1. zinc-blende CdTe (F-43m), As on Te's site, charge -1, atom: Te with 4 Cd at 2.82 to 2.89 Å, 4.6 Å from the defect: r²SCAN ΔSCF (remark: such values missed their lab check, which had only other elements) core-level Te 3d binding-energy shift (relative to the perfect crystal) -0.31 eV, initial-state part of the Te 3d shift (relative to the perfect crystal) -0.30 eV, final-state (screening) part of the Te 3d shift (relative to the perfect crystal) -0.01 eV